According to r2SCAN+rVV10, one W adatom on surface-alloyed Ru(0001) (top-layer atomic ratio W:Ru = 1:3) (remark: the added element's arrangement is assumed) has a d_min(adatom–Ru) at the saddle point of the lowest-energy hopping path of 2.24 angstrom, a perpendicular height at the transition state for the most favourable hop, referenced to the clean surface's highest atom of 1.80 angstrom, a Bader partial charge at the lowest-barrier hop's transition state of 0.26 e and a magnitude of the Hirshfeld atomic spin population N↑ − N↓ of the adatom at the easiest hop's saddle point of 0.00 Bohr magnetons.